Computed values

PBE predicts that InGa2B3N6 [P3m1] has an electron effective mass of 0.45 m0.